TcBa2H7 (Cm)
functional: r²SCAN
enthalpy of formation: -0.52 eV per atom